Simulation summary

fluorine-terminated rutile SnO$_2$(110), terminal F 4.7 nm⁻², bridging F 4.7 nm⁻², etch step *SnF2 + *O + HF(g) + HF(g) → *SnF2-F + *O-H + HF(g) (HF splitting its H-F bond over SnF2 and O, with a second HF as the proton's relay), site Sn initially bonded to O at 2.02, 2.02, 2.03, 2.03 Å and F at 2.08, 2.08 Å, 1.29 nm² cell by r2SCAN+rVV10 (remark: sensitive to the slab's thickness) => new Sn-F bond length in the product 1.92 Å, new O-H bond length in the product 0.99 Å
hydroxylated monoclinic ZrO2(-111), with 4.5 bridging OH per nm², O atom (in C6H17HfN2O; bonded to H and Hf, and to Zr of the surface) of the adsorbed product of the step O-Hf(NEtMe)3* + H2O → O-Hf(NEtMe)2(OH)* + HNEtMe (earlier: Hf(NEtMe)4 binds at O-H and loses NEtMe as HNEtMe), coverage 0.75 per nm² by PBEsol ΔSCF on r2SCAN+rVV10 geometries (remark: its lab check passed, but had no case like this; the product may have lower forms) => O 1s core ionization energy (relative to the vacuum level of the surface with no adsorbate, calibrated using one experimental peak) 536.78 eV, O 1s chemical shift referenced to the substrate's own O 1s line 1.95 eV
elementary step HCOOH* → COOH* + H* on PF$_3$-covered Ir(111) with 2.9 preadsorbed PF$_3$ per nm², slab area 1.03 × 10⁻¹⁴ cm² per cell by harmonic transition-state theory on rev-vdW-DF2 (remark: this method missed its lab check on clean surfaces' barriers) => base-10 logarithm of the forward reaction rate constant in s⁻¹ at 200 °C 6.6, base-10 logarithm of the forward reaction rate constant in s⁻¹ at 300 °C 7.6, base-10 logarithm of the forward reaction rate constant in s⁻¹ at 400 °C 8.3, log10 of the reverse rate constant in s⁻¹ at 300 °C, per site at unit coverages 1.0
Langmuir–Hinshelwood step H$_2$* + Cl* → HCl* + H* on Cl-precovered (7.8 Cl per nm²) Al/Ir-terminated IrAl(110), slab area 1.02 × 10⁻¹⁴ cm² per cell by optB88-vdW//rev-vdW-DF2 (remark: the same calculation in rev-vdW-DF2 missed its lab check on clean surfaces' barriers; the layer rearranges into a higher form than its reference, and a lower one may exist) => ΔE‡ from the separately adsorbed reactants 1.10 eV, E$_{TS}$ − E(separately adsorbed products) 1.52 eV
Si(100)-(2×1), with one H on each dimer atom, reaction Si-H* + FeCp2 → Si-Fe(C5H5)* + CpH (ligand exchange on a hydrogen-ended surface), 1.18 nm² cell by RPBE//r2SCAN+rVV10 (remark: not checked against measurements; a spin crossing wasn't calculated; its electronic state is in doubt) => energetic span δE, max(E$_j$ − E$_i$) with state j after state i, desorption included 2.97 eV
low-density amorphous InGaZnO$_4$ (5.53 g/cm³), O atom (bonded to 3 In and 1 Zn; 3.21 Å from the defect) at an O vacancy with one H 3.2 Å away (charge -1; as H on metal; the missing O was bonded to 3 In and 1 Ga; the metals nearest to the vacant site are Zn at 1.4 Å, In at 1.8 Å, In at 2.3 Å, Ga at 3.0 Å and Ga at 3.5 Å) by HSE06 on r2SCAN geometries (remark: such values missed their lab check; a learned potential made the glass; metals trap two of the electrons, and in HSE06 such forms are almost never as stable as charge +1; includes a lasting rearrangement of the glass) => ¹⁷O quadrupolar coupling constant C_Q -1.85 MHz
HfSe$_2$-supported SnSSe layer (S-Sn-Se bottom to top) in AbC AbC registry, registry given bottom first, anions in caps, strained to a shared lattice constant a by LDA (remark: not checked against measurements; rough, as the gap is nearly or fully closed) => vdW gap d$_{vdW}$ (atomic plane to atomic plane) 2.757 Å, potential step (top vacuum minus bottom vacuum) 137.7 mV, wavenumber of the rigid-layer shear mode 19.6 1/cm, rigid-layer compressional mode frequency 32.4 1/cm
amorphous phase of Ga$_2$O$_3$, one Ne atom, at one cell's bottleneck, in a ring of 5 Ga and 5 O atoms, centred 1.47 Å from the nearest atom of the undisturbed glass, closest contact Ne to O 2.34 Å by r2SCAN on r2SCAN+rVV10 geometries (remark: not checked against measurements; a learned potential made the glass; bonds of the glass change) => gas permeation barrier, taken as the maximum insertion energy along the easiest path through the glass with respect to the free gas 2.16 eV, overall diffusion barrier along the optimal minimum-energy path (MEP) through the glass, referenced to the lowest-energy site 1.65 eV
Si0.5Ge0.5(100)-(2×1), with one Cl on each dimer atom, etch step H(g) → H (on the site's own Si), with the surface's Si-Ge parted (the first reaction of H• near the Si-Ge back bond of (*Ge)(*GeCl)(*Si)SiCl), 1.22 nm² cell by rev-vdW-DF2//r2SCAN+rVV10 (remark: r2SCAN+rVV10 missed its lab check on barriers; another bond may react more easily; one random arrangement of the alloy; semilocal DFT tends to lower or remove radicals' barriers; the saddle may be that of another motion) => intrinsic barrier from the adsorbed state 0.00 eV, transition state energy with respect to the separated reactants -0.06 eV, reverse activation energy 1.40 eV, overall activation energy, taken as the largest climb from any state to a later one 0.00 eV
amorphous indium zinc oxide with an atomic In:Zn ratio of 2:1, In atom (bonded to 5 O; 3.25 Å from the defect) at an O vacancy (charge +2; the missing O was bonded to 3 In and 1 Zn; nearest metals In at 2.3 Å, In at 2.3 Å, In at 2.6 Å, Zn at 2.7 Å and In at 3.3 Å) by r2SCAN (remark: not checked against measurements; a learned potential made the glass; includes a lasting rearrangement of the glass; without the cell's charged background, about 0.2 eV higher per unit of positive charge; with the core hole its sign may differ) => initial-state ΔBE(In 1s) vs. the In mean in the defect-free film -0.08 eV, In 1s binding energy shift in the initial-state approximation, relative to the same atom without the defect -0.09 eV
oxidative attack of H$_2$O$_2$ on the Ge–S bond of the GeH$_2$(OH)–SGeH$_3$ cluster model of GeS$_2$ in water, 3 further explicit waters, etchant at 1 mol/L, a second alternative to the lowest path found, multistep oxidation by ωB97M-V/SMD//B3LYP-D4 (remark: this method missed its lab check; rough, as a constrained structure stands in for a saddle; probably too high, as this functional overestimates saddles with a long O-O bond) => maximum Gibbs energy rise from the reactants or any minimum to a later transition state at 25 °C 161.7 kJ mol⁻¹
TS for gas-phase activation of CH3CH2I by RhCl3 via oxidative addition to form Rh(C2H5)Cl3I, singlet PES by ωB97X-D3(BJ) => bond-breaking C···I distance 2.67 Å, Mayer bond order for the C-I bond being cleaved 0.38, forming Rh–C bond length 2.07 Å, BO_Mayer(Rh–C) of the forming bond 0.69, forming Rh–I bond length 2.62 Å, BO_Mayer(Rh–I) of the forming bond 0.83
vapor-phase conversion of TiH$_2$Cl$_2$ and BH$_3$ into TiH$_3$Cl and BH$_2$Cl by exchange of ligands by CCSD(T)//ωB97X-D3(BJ) (remark: not checked against measurements) => H(products) − H(reactants) at 298 K 117.9 kJ mol⁻¹
reaction Rh(EtCp)(chd)* → Rh(cyclo[C(CHCH3)CHCHCHCH])(chd)* + H* on Rh(100), chd: 1,3-cyclohexadiene by RPBE//rev-vdW-DF2 (remark: this method puts whole depositions too far uphill; a bond is so stretched that an adsorbate may be little more than its pieces; an adsorbate's ring lies on the surface, and has nearly left its metal) => surface reaction energy ΔE, each adsorbate in its own cell -1.83 eV
the gas-phase reaction Hf(CH3)2Cp2 + cyclo[OSiH2OSiH2OSiH2OSiH2] → Hf(OSiH2OSiH2OSiH2OSiH2(cyclo[CHCHCHCHCH]))(CH3)2Cp, second reactant: a molecular model of a siloxane ring of four Si; surface modeled: silica by ωB97X-D3(BJ) => entropy change of the reaction at 298 K and 1 bar -162.7 J/(mol K), zero-point vibrational energy contribution to the heat of reaction -4.6 kJ mol⁻¹
aqueous-phase hydrolysis of the Ge-Si linkage by water in the Ge(SiH$_3$)(OH)$_2$-SiH$_3$ cluster representing SiGe, in neat water with 2 additional explicit waters, direct route without adduct formation by PBE0-D3(BJ)/SMD//B3LYP-D4 (remark: this method missed its lab check; the change with temperature is unreliable; ωB97M-V's barriers for Ge and SiGe are far above those from measured etch rates) => decadic logarithm of the Eyring–Polanyi rate per bond in s⁻¹ at 80 °C in neat water -11.9, decadic logarithm of the Eyring–Polanyi rate per bond in s⁻¹ at 160 °C in neat water -8.8
wurtzite AlN, Ga-for-Al substitution next to a N self-interstitial (Ga$_\text{Al}$–N$_\text{i}$), charge +2, spin 1/2, about C1 symmetry, nucleus: Al with 5 N at 1.85 to 2.27 Å, 1.94 Å from the atom with the most spin by r2SCAN on HSE06 geometries (remark: the isotropic part lacks core polarization) => ²⁷Al Fermi contact coupling A$_{iso}$ 4.95 MHz, axial part b of the aluminum-27 hyperfine interaction (A∥ = A$_{iso}$ + 2b) 3.33 MHz
the aqueous equilibrium [Cd(H2O)7]²⁺ + C10H12N2O8⁴⁻ ⇌ [Cd(C10H12N2O8)(H2O)]²⁻ + 6 H2O, ligand, in any protonation state: ethylenediaminetetraacetate by PBE0-D3(BJ)/SMD//B3LYP-D4 with 12 explicit outer waters (remark: the same calculation in ωB97M-V/SMD missed its lab check; the method's mean absolute error on like measurements is 3.3 log units) => log K for binding at 25 °C 32.5
zinc-blende AsGa (F-43m, #216), Au-for-Ga substitution (Au$_\text{Ga}$), lowest formation energy configuration for each q by HSE06 (remark: the spin is unsure) => formation energy change ΔE$_{form}$ of the defect in charge state 0 for a -1.5% hydrostatic change in cell volume 27 meV, formation energy change ΔE$_{form}$ of the defect in charge state 0 for a +1.5% hydrostatic change in cell volume -27 meV, formation energy relative to the unstrained crystal at -2% biaxial strain in the (001) plane, most stable orientation, defect charge 0 -100 meV, formation energy relative to the unstrained crystal at +2% biaxial strain in the (001) plane, most stable orientation, defect charge 0 -118 meV, change in defect formation energy at -1% strain under uniaxial stress along [110] for charge state 0, most favorable orientation -13 meV, change in defect formation energy at +1% strain under uniaxial stress along [110] for charge state 0, most favorable orientation -64 meV
Si vacancy containing added H near the interface of Si$_3$N$_4$ with the (001) face of Si, d$_{int}$ = 3.8 Å (in Si, from interface #1) by HSE06 (remark: one site in one model; includes a wider rearrangement of the stack; the passivant doesn't stay bonded at the defect; not checked against measurements) => binding energy relative to an isolated H atom with the Fermi level at the Si valence band maximum (positive = bound) 2.91 eV
diffusion of the pair of substitutional Cl and a vacancy on Si sites along the coincidence interface of tetragonal MoSi2(110) with N-terminated TiN(111), near-coincidence 4:9 cell, rotated through 0.1°, TiN layer under 0.9% and 0.6% in-plane strain by PBEsol (remark: the same calculation in r2SCAN missed its lab check; an idealized interface) => point-defect segregation energy from bulk MoSi$_2$ (negative if exothermic) -2.68 eV
GaSb (F-43m) with Te on 6.25% of the Sb sites (1.1×10²¹ cm⁻³), periodic array of neutral dopants, at the undoped r2SCAN+rVV10 lattice by r2SCAN (remark: not checked against measurements; rough, as the carriers share unlike valleys) => computed E$_g$(strained) − E$_g$(unstrained) for the dopant-induced lattice strain alone -0.093 eV
rearranged bare (0001)-oriented beta-Si$_3$N$_4$ surface after adsorbing 2.7 × 10¹⁴ H atoms/cm², reaction H(g) → H(surface), periodic surface cell, 1.50 nm² in area by rev-vdW-DF2//r2SCAN+rVV10 (remark: not checked against measurements; its edge-sharing tetrahedra may be unusually reactive) => avg. reaction energy, zero to current coverage -3.76 eV
anatase (O$_2$Ti), Mg-for-Ti substitution (Mg$_\text{Ti}$), overall spin moment 1 μB when the defect charge is +1, 0 μB when it is 0 by HISS (remark: the same atoms are lower as another defect; the host also self-traps holes; such values missed their lab check) => vertical optical ionization energy, hole to the valence band, initial charge state +1 3.18 eV
orthorhombic HfO$_2$ (Pca2$_1$, #29), C-for-O substitution next to a Si-for-Hf substitution (C$_\text{O}$–Si$_\text{Hf}$), charge +1, at a 4-fold site of O, C1 symmetry, local vibrational mode: the highest of 4, an asymmetric O-C-Si stretch by PBEsol at r2SCAN's lattice (remark: its lab check passed, but had no case like this) => harmonic vibrational wavenumber 993 1/cm
gaseous ZrF4(OH2), name: aquatetrafluorozirconium by CCSD(T)//ωB97X-D3(BJ) (remark: not checked against measurements; DFT may falsely share the charge between the ion's pieces) => adiabatic ionization energy (cation is a weakly bound complex of fragments) 11.90 eV
MgO (Fm-3m), interstitial Pt, in the lowest form on its migration path by PBEsol (remark: not checked against measurements) => lowest of the three principal elastic dipole components, charge +2, Fermi level pinned to the VBM (positive = lattice dilation) 15.5 eV, intermediate principal component of the defect elastic dipole in charge state +2, Fermi energy at the valence-band maximum, positive for a defect that expands the host 41.5 eV, maximum eigenvalue of the elastic dipole tensor P$_{ij}$ for q = +2 and E$_F$ = E$_{VBM}$ (positive = expansive) 47.9 eV
WSSe homobilayer with atomic sequence S-W-Se-Se-W-S from the bottom, on the sliding pathway from AbA BcB to AbA CaC, +4% equibiaxial strain, bottom-up stacking notation, uppercase anions by LDA (remark: the same calculation in r2SCAN+rVV10 missed its lab check) => shear soliton width (Frenkel-Kontorova model) 3.45 nm
hydroxylated bixbyite Y2O3(111), with 3.1 bridging OH per nm², O atom (in ClMoO2; bonded to Mo) of reacted MoO2Cl2 (split into ClMoO2 (on O and Y) and Cl (on Y)), coverage 0.52 per nm² by PBEsol ΔSCF on r2SCAN+rVV10 geometries (remark: not checked against measurements; other products may be lower) => O 1s core-level shift (CLS) from the line of O bound to Mo in gas-phase MoO$_2$Cl$_2$ -3.71 eV
clean (001) face of TiSi$_2$ in the C54 structure, C atom (bonded to H, N and 2 C; one of 2 alike) of intact adsorbed SiH3(NiPr2), areal coverage of 0.64 per square nanometer by r2SCAN on r2SCAN+rVV10 geometries (remark: the thin slab distorts; the surface is metastable, as it has a lower form; a bond of the surface opens) => Bader effective charge of carbon in the ground state 0.43 e, range of initial-state C 1s core-level shifts among like atoms (max − min) 0.22 eV
HfO$_2$-covered Si(001), added B atom (bonded to 1 O at 1.36 Å and 2 Si at 2.08 Å; 0.9 Å into the Si from the interface) at a Si dangling bond (backed by two Si and one O) with B in place of the Si (charge 0; 0.9 Å into the Si from the interface) in a stack by HSE06 (remark: one small model of the interface) => IAO atomic charge of boron in the electronic ground state 0.04 e
a-InGaZnO (In:Ga:Zn = 10:1:1), In atom (with a share of the trapped electrons; neighbours O at 2.06, 2.15, 2.30 and 2.40 Å; H at 1.75 Å; nearest metal Ga at 3.24 Å; 1.75 Å from the defect) at an O vacancy with one H 2.7 Å away (charge -1; as H on metal; the missing O was bonded to 3 In; the metals nearest to the vacant site are Ga at 1.6 Å, In at 2.1 Å, In at 2.1 Å, In at 2.2 Å and In at 3.9 Å) by r2SCAN (remark: such values missed their lab check, which had only other elements; a learned potential made the glass; it may ionize in a larger cell; metals trap two of the electrons, and in HSE06 such forms are almost never as stable as charge +1) => ¹¹⁵In quadrupolar coupling constant C_Q -481 MHz, electric-field-gradient (EFG) asymmetry η 0.30